First-principles data

crystal	space group	method	K0 [GPa]
orthorhombic Ti2ZnGa3	#65	DFT (r2SCAN)	120